Calculated properties

Task: estimate the r2SCAN result for tetragonal Tb2Ge2O7.
Answer: Ge-site V_zz -8.25 ×10²¹ V/m², η_Q(Ge) 0.53, magnitude of e²qQ/h at the Ge site 39.1 MHz and Ge NQR frequency ν_NQR (highest line) 6.37 MHz

Task: estimate the r2SCAN result for Mg3Zr2NbN6 [C2/m].
Answer: Zr-site V_zz 0.93 ×10²¹ V/m², η_Q(Zr) 0.26, magnitude of e²qQ/h at the Zr site 3.97 MHz, Zr NQR frequency ν_NQR (highest line) 1.18 MHz, Nb-site V_zz 3.08 ×10²¹ V/m² and η_Q(Nb) 0.32

Task: estimate the r2SCAN result for Co4Ni3 [P63/m].
Answer: Ni-site V_zz -0.85 ×10²¹ V/m², η_Q(Ni) 0.54, magnitude of e²qQ/h at the Ni site 3.32 MHz and Ni NQR frequency ν_NQR (highest line) 1.74 MHz

Q: What does r2SCAN give for Ni3InSn5 [P6/mmm]?
A: The Ni-site V_zz is -3.53 ×10²¹ V/m², the η_Q(Ni) is 0.09, the magnitude of e²qQ/h at the Ni site is 13.8 MHz, the Ni NQR frequency ν_NQR (highest line) is 6.93 MHz, the In-site V_zz is -1.09 ×10²¹ V/m² and the η_Q(In) is 0.00.

Task: estimate the r2SCAN result for BaMg4Ge2Si [P4/mmm].
Answer: Ba-site V_zz 7.11 ×10²¹ V/m², η_Q(Ba) 0.00, magnitude of e²qQ/h at the Ba site 40.6 MHz, Ba NQR frequency ν_NQR (highest line) 20.3 MHz, Mg-site V_zz 0.18 ×10²¹ V/m² and η_Q(Mg) 0.50

Task: estimate the r2SCAN result for La3Cu2Ag4 [C2/m].
Answer: Cu-site V_zz 5.66 ×10²¹ V/m², η_Q(Cu) 0.00, magnitude of e²qQ/h at the Cu site 30.1 MHz and Cu NQR frequency ν_NQR (highest line) 15.1 MHz

Q: What does r2SCAN give for Cs2Rb3ReO6 [C2/m]?
A: The Cs-site V_zz is -16.3 ×10²¹ V/m², the η_Q(Cs) is 0.59, the magnitude of e²qQ/h at the Cs site is 1.35 MHz, the Cs NQR frequency ν_NQR (highest line) is 0.279 MHz, the Re-site V_zz is 2.30 ×10²¹ V/m² and the η_Q(Re) is 0.43.

Q: What does r2SCAN give for Sr2AgZn [Amm2]?
A: The Ag-site V_zz is 6.23 ×10²¹ V/m², the η_Q(Ag) is 0.93, the Zn-site V_zz is 2.82 ×10²¹ V/m², the η_Q(Zn) is 0.57, the magnitude of e²qQ/h at the Zn site is 8.32 MHz and the Zn NQR frequency ν_NQR (highest line) is 2.36 MHz.

Q: What does r2SCAN give for Zr4CoPdAs2 [Pm]?
A: The Co-site V_zz is -3.92 ×10²¹ V/m², the η_Q(Co) is 0.51, the magnitude of e²qQ/h at the Co site is 39.8 MHz and the Co NQR frequency ν_NQR (highest line) is 8.31 MHz.

Task: estimate the r2SCAN+rVV10 result for TlAgInBr5 [C2/c].
Answer: Tl-site V_zz -11.3 ×10²¹ V/m², η_Q(Tl) 0.76, Ag-site V_zz -12.5 ×10²¹ V/m², η_Q(Ag) 0.05, In-site V_zz -2.99 ×10²¹ V/m² and η_Q(In) 0.25

Task: estimate the r2SCAN+rVV10 result for C16H8Cl2CuN2O4 [P21].
Answer: Cu-site V_zz -3.56 ×10²¹ V/m², η_Q(Cu) 0.61, magnitude of e²qQ/h at the Cu site 19.0 MHz and Cu NQR frequency ν_NQR (highest line) 10.1 MHz

Task: estimate the r2SCAN+rVV10 result for RbBiIn2Br6 [R3].
Answer: Rb-site V_zz 4.14 ×10²¹ V/m², η_Q(Rb) 0.00, magnitude of e²qQ/h at the Rb site 13.4 MHz, Rb NQR frequency ν_NQR (highest line) 6.68 MHz, Bi-site V_zz 0.099 ×10²¹ V/m² and η_Q(Bi) 0.00

Task: estimate the r2SCAN+rVV10 result for NiPt3Te8 [C2/m].
Answer: Ni-site V_zz 1.01 ×10²¹ V/m², η_Q(Ni) 0.01, magnitude of e²qQ/h at the Ni site 3.96 MHz and Ni NQR frequency ν_NQR (highest line) 1.98 MHz

Q: What does r2SCAN give for La5Sc4In4 [I4/m]?
A: The Sc-site V_zz is 1.65 ×10²¹ V/m², the η_Q(Sc) is 0.44, the magnitude of e²qQ/h at the Sc site is 8.76 MHz, the Sc NQR frequency ν_NQR (highest line) is 1.84 MHz, the In-site V_zz is 5.51 ×10²¹ V/m² and the η_Q(In) is 0.03.

Task: estimate the r2SCAN result for Zn8Ga6Al [R-3].
Answer: Ga-site V_zz -5.05 ×10²¹ V/m², η_Q(Ga) 0.11, magnitude of e²qQ/h at the Ga site 20.9 MHz, Ga NQR frequency ν_NQR (highest line) 10.5 MHz, Al-site V_zz 1.36 ×10²¹ V/m² and η_Q(Al) 0.00

Task: estimate the r2SCAN+rVV10 result for InSeCl [P21/c].
Answer: In-site V_zz -17.2 ×10²¹ V/m², η_Q(In) 0.55, magnitude of e²qQ/h at the In site 321 MHz, In NQR frequency ν_NQR (highest line) 52.1 MHz, Se-site V_zz -11.1 ×10²¹ V/m² and η_Q(Se) 0.54

Q: What does r2SCAN+U give for PbCrAsO6 [P312]?
A: The Pb-site V_zz is -9.71 ×10²¹ V/m², the η_Q(Pb) is 0.00, the Cr-site V_zz is -9.11 ×10²¹ V/m², the η_Q(Cr) is 0.00, the magnitude of e²qQ/h at the Cr site is 33.0 MHz and the Cr NQR frequency ν_NQR (highest line) is 16.5 MHz.

Q: What does r2SCAN give for CaLa2Cu2Zn2Si4 [Immm]?
A: The Zn-site V_zz is -3.14 ×10²¹ V/m², the η_Q(Zn) is 0.29, the magnitude of e²qQ/h at the Zn site is 9.26 MHz and the Zn NQR frequency ν_NQR (highest line) is 2.73 MHz.

Task: estimate the r2SCAN+rVV10 result for Zr5P2Te4 [R-3m].
Answer: P-site V_zz 0.12 ×10²¹ V/m² and η_Q(P) 0.00

Q: What does r2SCAN give for CaZn(AsO4)(OH) [P212121]?
A: The As-site V_zz is 3.09 ×10²¹ V/m², the η_Q(As) is 0.98, the magnitude of e²qQ/h at the As site is 23.3 MHz and the As NQR frequency ν_NQR (highest line) is 13.3 MHz.

Q: What does r2SCAN give for CsRbAlF6 [P3m1]?
A: The Cs-site V_zz is 2.49 ×10²¹ V/m², the η_Q(Cs) is 0.00, the magnitude of e²qQ/h at the Cs site is 0.207 MHz, the Cs NQR frequency ν_NQR (highest line) is 0.044 MHz, the Rb-site V_zz is 1.41 ×10²¹ V/m² and the η_Q(Rb) is 0.00.

Task: estimate the r2SCAN result for Sc3CuAu2In3 [P-62m].
Answer: Sc-site V_zz 1.57 ×10²¹ V/m², η_Q(Sc) 0.91, magnitude of e²qQ/h at the Sc site 8.36 MHz, Sc NQR frequency ν_NQR (highest line) 1.63 MHz, Cu-site V_zz 3.38 ×10²¹ V/m² and η_Q(Cu) 0.00

Task: estimate the r2SCAN result for Ca2RuSi2 [C2/m].
Answer: Ru-site V_zz -3.19 ×10²¹ V/m², η_Q(Ru) 0.13, magnitude of e²qQ/h at the Ru site 35.5 MHz and Ru NQR frequency ν_NQR (highest line) 10.6 MHz

Task: estimate the r2SCAN+U+rVV10 result for TlCaFeCl5 [C2/c].
Answer: Tl-site V_zz 12.9 ×10²¹ V/m², η_Q(Tl) 0.24, Ca-site V_zz -2.67 ×10²¹ V/m², η_Q(Ca) 0.18, magnitude of e²qQ/h at the Ca site 2.63 MHz and Ca NQR frequency ν_NQR (highest line) 0.563 MHz